[BEEF-vdW on rescaled rev-vdW-DF2 geometries] one silver atom replacing a host atom in the outermost atomic plane of the stepped (211) face of iridium (remark: the same calculation in rev-vdW-DF2 missed its lab check on pure metals): substitution energy (Ag taken from solid Ag, Ir returned to solid Ir) = -0.42 eV, segregation energy (from the like site 4.6 Å deep, negative if this site is favored) = -2.06 eV
[ωB97M-V//ωB97X-D3(BJ)] the gas-phase dissociation Hdmpd → (CH3)2CCHCCH2 + CH3, parent molecule: 2,4-dimethyl-1,3-pentadiene (remark: not checked against measurements): bond dissociation energy at 0 K = 3.67 eV
[LC-ωPBE-D3(BJ)/SMD//B3LYP-D4] HF2⁻-mediated Si–N bond scission in aqueous solution at a SiF-NH vertex of the Si4(NH)6 cage (silicon nitride cluster model, H on the other vertices), extra explicit waters: 3, etchant: 1 M, mechanism: associative, path: alternative to the lowest found (remark: this method missed its lab check; ωB97M-V's Si-N barriers are far below those from measured etch rates): Gibbs energy barrier at 25 °C (largest rise from the reactants or any minimum reached first) = 59.5 kJ/mol
[CCSD(T)//PBE0-D3(BJ)] gas-phase reaction TaCl4(NEtMe) → TaHCl4 + MeN=CHMe (remark: not checked against measurements): reaction enthalpy at 298 K = 197.9 kJ/mol
[PBEsol (partly with r²SCAN force constants) + T-matrix and Boltzmann transport] baddeleyite-type hafnium oxide, H_{O} center, O_3c site, off-site H, defect charge -1, N_def = 1×10²⁰ cm⁻³, scattering by carriers omitted, directional average (remark: the same calculation in r2SCAN missed its lab check on dopants that give free carriers; the defect's scattering is probably a little low; the change in the bonds probably reaches beyond the atoms calculated; the host's anharmonic force constants fit less well than usual; rough, as an atom is too loosely held to be harmonic): lattice thermal conductivity at 300 K (with only the defect's force-constant change) = 10.0 W/(m K)
[transition-state theory on HSE06-D3(BJ)//r²SCAN+rVV10] amorphous SiO2 with 4.1 OH per 100 Å² of surface, reaction O-[C2H6ClSi]* + Hf(NMe2)4 → O-Hf(NMe2)3* + [C2H6ClSi]NMe2 (Hf(NMe2)4 = tetrakis(dimethylamido)hafnium) at a full inhibitor layer of dichlorodimethylsilane (bound by SiMe2Cl2 + H* → SiC2H6Cl* + HCl; 2.8 per nm²), 1.45 nm² surface unit cell, gas-phase pressure of 10 Pa (remark: not checked against measurements; an unconfirmed saddle; one patch of a glass that a learned potential made; the slab has a lower form; with estimated vibrations): log10 of the net rate per site in s⁻¹, ignoring competing reactions (150 °C) = -32.0, log10 of the net rate per site in s⁻¹, ignoring competing reactions (250 °C) = -26.9, log10 of the net rate per site in s⁻¹, ignoring competing reactions (350 °C) = -23.4
[r²SCAN+rVV10] monoclinic (P21/c) HfO2 with Si on 6.25% of the cation sites, clamped to the polar phase's (111) plane at +1% biaxial strain, in its own lowest orientation, one quasi-random Hf30Si2O64 cell (remark: not checked against measurements; the monoclinic phase is strongly distorted): shortest edge of the pseudocubic cell = 5.034 Å, middle edge of the pseudocubic cell = 5.144 Å, longest edge of the pseudocubic cell = 5.382 Å
[PBEsol + Landauer transport] Al at the (21-31) twin boundary in hcp Ru, substituting for Ru, 1.07 solute atoms per nm² (remark: the same calculation in r2SCAN missed its lab check on pure metals' clean boundaries; may not be converged): specific resistance added to the clean boundary's = 0.060 fΩ m², specific resistance = 0.827 fΩ m², mean electron reflection probability = 55.5 %, Landauer conductance per area = 0.6717 ×10¹⁵ S/m²
[vdW-DF2] (CH3)2AlCl adsorbed on unterminated Au(111), molecular adsorbate, areal density 0.86 nm⁻² (remark: the same calculation in r2SCAN+rVV10 missed its lab check; the real surface's reconstruction is left out; counts from the monomer, though the vapour can be largely dimers): adsorption energy (negative if bound) = -0.58 eV
[HISS] amorphous indium gallium zinc oxide (In:Ga:Zn = 5:1:6 in atomic ratio) with interstitial hydrogen, sample #7, 162 atoms (remark: a learned potential made the glass; not checked against measurements): transition level below conduction band (+1/-1, between each charge's most stable site, counting only the hydride at -1) = -0.77 eV, transition level below conduction band (+1/-1, between each charge's most stable site) = -0.23 eV
[ωB97M-V without VV10//ωB97X-D3(BJ)] gaseous GaMe(OH2), name: aqua(methyl)gallium (remark: not checked against measurements): mean static electronic polarizability = 9.95 Å³
[harmonic transition-state theory on r²SCAN+rVV10//rev-vdW-DF2] elementary step *CH3CH2CH3 → *CH3CHCH3 + *H on tetragonal-phase MoSi2(110) with mixed Mo/Si termination (remark: the same calculation in rev-vdW-DF2 missed its lab check on barriers): log10 of the forward rate constant in s⁻¹ (200 °C) = 1.8, log10 of the forward rate constant in s⁻¹ (300 °C) = 3.6, log10 of the forward rate constant in s⁻¹ (400 °C) = 4.8, log10 of the backward rate constant in s⁻¹ (300 °C, per site at unit coverages) = 7.6, log10 of the reaction probability per collision from the gas (300 °C) = -7.4
[ωB97M-V//ωB97X-D3(BJ)] decomposition of gaseous CHF3⁻ (loosely associated fragments) into neutral CHF2 and the F⁻ anion (remark: not checked against measurements; the ion is at best metastable): dissociation energy at 0 K = 1.16 eV
[CCSD(T) with measured sublimation enthalpies and rev-vdW-DF2's formation energy of the solid] reaction Ru(Me-amd)2(CO)2(g) + 6 AlH3(N(CH3)3)(g) → RuAl6(s) + 6 N(CH3)3(g) + 2 CH3CHNCH3(g) + CH3NCH2(g) + 2 CO(g) + 7 H2(g) + NH3(g), Me-amd: N,N'-dimethylacetamidinate: reaction enthalpy at 298 K = -0.05 eV
[one-shot HSE06 on r²SCAN+rVV10 orbitals and geometries] free-standing (110) film of 10 cation layers cut from zinc blende (F-43m) ZnO, orientation given in the axes of a 4.5 × 4.5 × 4.5 Å cell, both faces clean (remark: not checked against measurements; the k-mesh can miss a band edge): electron affinity (from the bulk band edge, mean of both faces) = 4.79 eV
[RPBE//r²SCAN+rVV10] H-Si(110) surface with each top Si atom singly terminated, etch step (*Si)SiH3 + H(g) → *Si• + SiH4(g) (H• breaking the last Si-Si back bond; once the site has reacted with 2 H2), periodic slab with a lateral area of 1.25 nm² (remark: r2SCAN+rVV10 missed its lab check on barriers; no saddle was found; semilocal DFT tends to lower or remove radicals' barriers): overall barrier (largest rise from any state to a later one, desorption included) = 0.00 eV